First-principles data

Ba2LaO6Ta (P21/c)
functional: r2SCAN + SOC
SOC-corrected r2SCAN band gap: 4.11 eV

GeMg2S4 (I-42m)
functional: r2SCAN + SOC
SOC-corrected r2SCAN band gap: 3.27 eV

Ag2HfTeO6 (Fm-3m)
functional: r2SCAN + SOC
SOC-corrected r2SCAN band gap: 2.19 eV

Fr2RbNbTe4 (I-42m)
functional: r2SCAN + SOC
SOC-corrected r2SCAN band gap: 1.33 eV